r²SCAN+SOC gives a rhodium dopant on a silicon site (RhSi) in Mn5Si3-type Y<sub>5</sub>Si<sub>3</sub> (site fraction 1/12) a D(E) averaged from about 0.4 eV below to about 0.4 eV above E<sub>F</sub> of 0.605 states/eV per atom.
r2SCAN meta-GGA predicts that Fe substituting for Nb in NbIr3 (Pm-3m) (1 in 8) has a D(E) averaged from about 0.4 eV below to about 0.4 eV above E<sub>F</sub> of 0.461 states/eV per atom, a spin polarisation in the vicinity of the Fermi level of 5.68 %, a net spin magnetization integrated over the cell of 4.484 μB and a largest local magnetic moment (spin contribution) of 3.539 μB.